gaseous PdO, name: palladium monoxide by B2GP-PLYP-D3(BJ)//ωB97X-D3(BJ) (remark: not checked against measurements) => vertical ionization energy 9.06 eV, adiabatic ionization energy 9.00 eV
gaseous RuHF, name: fluorohydridoruthenium by CCSD(T)//ωB97X-D3(BJ) (remark: not checked against measurements; a ground state's spin is unsure) => vertical ionization energy 10.03 eV, adiabatic ionization energy 8.98 eV, vertical electron affinity 1.80 eV, adiabatic electron affinity 1.91 eV
gaseous GeCl3(OiPr), name: trichloro(isopropoxy)germane by r²SCAN-D4//ωB97X-D3(BJ) (remark: not checked against measurements) => vertical ionization energy 10.14 eV, vertical electron affinity 0.29 eV, adiabatic electron affinity 1.77 eV, anion vertical detachment energy 3.31 eV
gaseous Hf(iPr)(OMe)3, name: isopropyltrimethoxohafnium by r²SCAN-D4//ωB97X-D3(BJ) (remark: not checked against measurements) => vertical ionization energy 7.77 eV, adiabatic ionization energy 7.00 eV
gaseous CuCl(N2), name: chloro(dinitrogen)copper by CCSD(T)//ωB97X-D3(BJ) (remark: not checked against measurements) => vertical ionization energy 10.01 eV, adiabatic ionization energy 10.05 eV, vertical electron affinity -0.10 eV, adiabatic electron affinity 0.34 eV, anion vertical detachment energy 0.91 eV
gaseous BuPO3H2, name: butylphosphonic acid by r²SCAN-D4//ωB97X-D3(BJ) (remark: this method's mean absolute error is over its lab check's limit) => vertical ionization energy 10.00 eV
gaseous CoI3, name: cobalt triiodide by r²SCAN-D4//ωB97X-D3(BJ) (remark: not checked against measurements) => vertical ionization energy 8.87 eV, adiabatic ionization energy (the cation is rearranged) 9.20 eV, adiabatic electron affinity 3.70 eV
gaseous GaI2, name: gallium diiodide by B2GP-PLYP-D3(BJ)//ωB97X-D3(BJ) (remark: not checked against measurements) => vertical ionization energy 8.11 eV, adiabatic ionization energy 7.32 eV, adiabatic electron affinity 3.08 eV
gaseous MeN=CH2, name: N-methylmethanimine by CCSD(T)//ωB97X-D3(BJ) => vertical ionization energy 9.95 eV, adiabatic ionization energy 9.09 eV
gaseous RuO2(OH)2, name: dihydroxodioxoruthenium by CCSD(T)//ωB97X-D3(BJ) (remark: not checked against measurements) => vertical ionization energy 10.28 eV, adiabatic ionization energy 10.16 eV, vertical electron affinity 1.78 eV, adiabatic electron affinity 2.42 eV
gaseous AsF2Cl, name: chlorodifluoroarsine by B2GP-PLYP-D3(BJ)//ωB97X-D3(BJ) => vertical ionization energy 11.83 eV
gaseous GaH2(NH2), name: amidodihydridogallium by PBE0-D3(BJ)//ωB97X-D3(BJ) => vertical ionization energy 9.70 eV
gaseous WF4Cl2, name: dichlorotetrafluorotungsten by ωB97M-V//ωB97X-D3(BJ) (remark: not checked against measurements) => vertical ionization energy 12.55 eV, adiabatic ionization energy 11.18 eV, vertical electron affinity 3.57 eV, adiabatic electron affinity 3.85 eV
gaseous GeH2(SiH3), name: dihydrido(silyl)germanium by r²SCAN-D4//ωB97X-D3(BJ) (remark: not checked against measurements) => vertical ionization energy 8.34 eV, adiabatic ionization energy 7.66 eV, vertical electron affinity 1.16 eV, adiabatic electron affinity 1.95 eV, anion vertical detachment energy 2.58 eV
gaseous TaCl5(OH2), name: aquapentachlorotantalum by r²SCAN-D4//ωB97X-D3(BJ) (remark: not checked against measurements) => vertical ionization energy 10.01 eV, adiabatic ionization energy 9.62 eV, vertical electron affinity 1.83 eV, adiabatic electron affinity 2.19 eV, anion vertical detachment energy 2.52 eV
gaseous PH2(vinyl), name: vinylphosphine by r²SCAN-D4//ωB97X-D3(BJ) (remark: not checked against measurements) => vertical ionization energy 9.57 eV, adiabatic ionization energy 8.44 eV